First-principles data

* KClF<sub>2</sub> (space group R-3m, No. 166), Se<sub>Cl</sub>, 1 in 8: r2SCAN meta-GGA substitution energy 0.54 eV
* Ti<sub>5</sub>Ta<sub>3</sub>N<sub>4</sub> (space group P4mm, No. 99), O<sub>N</sub> (site 4 of 4), 1 in 16: r2SCAN meta-GGA substitution energy -1.19 eV
* LaLuCu<sub>2</sub>O<sub>2</sub>Se<sub>2</sub> (space group P4mm, No. 99), P<sub>Se</sub> (site 2 of 2), 1 in 8: r2SCAN+D3(BJ) substitution energy 0.99 eV
* Mg<sub>9</sub>LaY<sub>2</sub> (space group R-3m, No. 166), K<sub>La</sub>, 1 in 4: r2SCAN meta-GGA substitution energy 1.26 eV